Computed values

Task: estimate the HSE03 result for the rhombohedral InGa2BAs4 (11-20) surface (R3m) (5.9 Å thin film).
Answer: valence band maximum below the vacuum level 4.86 eV

Q: What does PBEsol give for Ra2TeH2 (I4/mmm)?
A: The incompressibility is 31 GPa.

Task: estimate the MACE-MPA-0 (machine-learned potential) result for Mg2La2BiSbO (Cmcm).
Answer: mean atomic volume 24.4 Å^3/atom

Task: estimate the r2SCAN result for a neutral interstitial Li atom in monoclinic ScIn7N8 (C2/m) (32-atom cell, chemical potentials of the pure elements).
Answer: ΔEf 2.67 eV

Task: estimate the LDA result for an O atom occupying a N lattice site (next to 3 Hf and 3 V) in trigonal HfV3Ga2N2 (P3m1) (sublattice concentration 1/8) (remark: doubtful: it includes the strain energy of another functional's geometry).
Answer: ΔE_sub -0.58 eV

Q: What does MS-B86bl give for a Hg atom occupying an Al lattice site in tetragonal La2Ni4AlP3 (P-4m2) (sublattice concentration 1/4) (remark: doubtful: it includes the strain energy of another functional's geometry)?
A: The ΔE_sub is 1.63 eV.

Task: estimate the PBEsol result for orthorhombic Sc6Rh5Ge (Immm).
Answer: DOS near EF (about ±0.4 eV) 0.493 states/eV per atom

Q: What does HSE12 give for hexagonal Cr5Ge3C (P63/mcm)?
A: The DOS near EF (about ±0.4 eV) is 0.196 states/eV per atom, the spin polarization P close to the Fermi level is 16.89 % and the largest atomic spin magnetic moment is 3.644 μB.